First-principles data

crystal, space group, case, method, result
Pt2Pd2Mg, Immm, on the lattice of Pt2Pd2Zn, r2SCAN meta-GGA, ⟨d_NN⟩ 2.718 Å; mean bond length between the Mg site and its 12 nearest neighbours 2.747 Å
TaVCSe2, "P3m1, No. 156", on the lattice of TaNbCSe2, r2SCAN+D3(BJ), ⟨d_NN⟩ 2.343 Å; mean bond length between the V site and its 3 nearest neighbours 2.176 Å
Hf3Ru2Ni, "P4/mmm, No. 123", on the lattice of Hf3Ru2Ir, r2SCAN meta-GGA, ⟨d_NN⟩ 2.801 Å; mean bond length between the Ni site and its 8 nearest neighbours 2.782 Å
GaAl2P3, "I-4m2, No. 119", "+2% biaxial strain in the (001) plane, other dimensions held", r2SCAN meta-GGA, ⟨d_NN⟩ 2.397 Å; shortest Ga–X distance (X in the first shell) 2.400 Å; maximum first-shell bond length around gallium 2.400 Å
Cu3Al, "Imm2, No. 44", on the lattice of Ag3Al, DFT (PBEsol), ⟨d_NN⟩ 2.789 Å; mean bond length between the Cu site and its 12 nearest neighbours 2.845 Å
LaAu2AgAl2, "P-3m1, No. 164", on the lattice of SrAu2AgAl2, r2SCAN meta-GGA, ⟨d_NN⟩ 2.749 Å; mean bond length between the La site and its 14 nearest neighbours 3.500 Å
ordered In0.5Al0.5P, "P3m1, No. 156", "+3% biaxial strain in the (0001) plane, other dimensions held", r2SCAN meta-GGA, ⟨d_NN⟩ 2.454 Å; shortest P–X distance (X in the first shell) 2.388 Å; maximum first-shell bond length around phosphorus 2.592 Å
VPt3, "Pm-3m, No. 221", "+3% uniaxial strain along [001], other dimensions held", r2SCAN meta-GGA, ⟨d_NN⟩ 2.756 Å; shortest V–X distance (X in the first shell) 2.756 Å; maximum first-shell bond length around vanadium 2.798 Å